Calculated properties

crystal	space group	case	theory	mean atomic volume [Å^3/atom]
NiPdO₂	R3̄m, #166	+0.5% (0001) biaxial strain	r²SCAN+SOC	10.6